Calculated properties

## intermetallic La₃In₂ (space group Immm, no. 71), biaxial ε_∥ = -2.4%, (010) plane
r2SCAN+SOC results
density of states N(E) averaged over approximately E_F ± 0.2 eV: 0.736 states/eV per atom
E_strain: 8.244 meV atom⁻¹
average in-plane normal stress (+ tensile, − compressive): -1.784 GPa

## BaSr₂MgSi₂O₈ (space group P-3m1, no. 164)
PBEsol results
calculated smallest valence-to-conduction band gap at the same k-point: 5.043 eV

## YAgIn5 (space group P4/mmm)
PBEsol results
mean atomic volume: 24 Å3/atom

## Zr4Hf3TiGe4 (space group I-42m)
PET-MAD-S 1.6 (machine-learned potential) results
lowest zone-center optical phonon frequency (negative if imaginary): 70.30 cm^-1

## Zr₂SnS₂Se₄ (space group P3m1, no. 156), ε_[11-20] = -1.2%, uniaxial
rVV10 results
lowest zone-center optical phonon frequency (negative if imaginary): 21.27 cm^-1

## CaNi4S2O6 (space group P-3m1)
HSE06 results
formation enthalpy: -1.0 eV atom⁻¹

## Zr₃C₂N (space group I4/mmm, no. 139)
PBEsol results
elastic constant C33: 530.2 GPa
elastic constant C44: 167.2 GPa
Poisson's ratio (Voigt–Reuss–Hill average): 0.204
longitudinal sound speed in the polycrystalline material: 8.422 km s⁻¹
transverse elastic wave velocity in the polycrystal: 5.134 km s⁻¹
θ_D from the mean sound velocity: 728.5 K

## RbLuO2 (space group P63/mmc)
PBEsol results
lowest zone-center optical phonon frequency (negative if imaginary): 38.85 cm^-1
⟨ε_∞⟩: 3.908
average lattice thermal conductivity at 300 K: 9.032 W/mK
lattice thermal conductivity perpendicular to the c axis at 300 K: 11.22 W/mK
κ_ph ∥ c at 300 K: 4.662 W/mK
directionally averaged lattice thermal conductivity at 300 K without isotope scattering: 9.126 W/mK